compound & case & functional & result \\
\hline
gaseous ZrEtCl3⁺ & doublet, cation of: trichloro(ethyl)zirconium & ωB97X-D3(BJ) & zero-point energy 1.796 eV \\
gaseous MgH(OMe) & name: hydrido(methoxo)magnesium & ωB97X-D3(BJ) & zero-point energy 1.264 eV; lowest harmonic wavenumber 97 cm-1; highest harmonic wavenumber 3040 cm-1 \\
gaseous SnCl3(NHMe) & name: trichloro(methylamido)tin & ωB97X-D3(BJ) & zero-point energy 1.584 eV \\
gaseous Ru(allyl)I(CO)2 & name: (allyl)dicarbonyliodoruthenium & ωB97X-D3(BJ) & zero-point energy 2.444 eV \\
gaseous TiCl3(O2CH) & name: trichloro(formato)titanium & ωB97X-D3(BJ) & zero-point energy 0.779 eV; lowest harmonic wavenumber 50 cm-1; highest harmonic wavenumber 3125 cm-1 \\
gaseous Ag(OH)⁺ & doublet, cation of: hydroxosilver & ωB97X-D3(BJ) & zero-point energy 0.271 eV \\
gaseous HfCl4⁻ & doublet, anion of: hafnium tetrachloride & ωB97X-D3(BJ) & zero-point energy 0.107 eV; lowest harmonic wavenumber 61 cm-1; highest harmonic wavenumber 328 cm-1 \\
gaseous HfF4(C2H4)⁺ & doublet, in loosely held pieces, cation of: (ethylene)tetrafluorohafnium & ωB97X-D3(BJ) & zero-point energy 1.617 eV \\
gaseous MoO2(OMe)2 & name: dimethoxodioxomolybdenum & ωB97X-D3(BJ) & zero-point energy 2.472 eV \\
gaseous (COF)2⁻ & doublet, anion of: oxalyl fluoride & ωB97X-D3(BJ) & zero-point energy 0.587 eV; lowest harmonic wavenumber 141 cm-1; highest harmonic wavenumber 1846 cm-1 \\
gaseous Nb(SH)3⁻ & doublet, rearranged, anion of: tris(sulfanyl)niobium & ωB97X-D3(BJ) & zero-point energy 0.694 eV; lowest harmonic wavenumber 88 cm-1; highest harmonic wavenumber 2721 cm-1 \\
gaseous InMe2(NH2) & name: amidodimethylindium & ωB97X-D3(BJ) & zero-point energy 2.612 eV \\
gaseous Cr(OH)2⁺ & quartet, cation of: dihydroxochromium & ωB97X-D3(BJ) & zero-point energy 0.713 eV; lowest harmonic wavenumber 126 cm-1; highest harmonic wavenumber 3826 cm-1 \\
gaseous Nb(SH)2 & name: bis(sulfanyl)niobium & ωB97X-D3(BJ) & zero-point energy 0.458 eV; lowest harmonic wavenumber 73 cm-1; highest harmonic wavenumber 2637 cm-1 \\
gaseous GaCl2(dmp)⁺ & doublet, cation of: dichloro(3-dimethylaminopropyl)gallium & ωB97X-D3(BJ) & zero-point energy 4.678 eV \\
gaseous AlCl(OH)⁻ & singlet, anion of: chloro(hydroxo)aluminium & ωB97X-D3(BJ) & zero-point energy 0.387 eV \\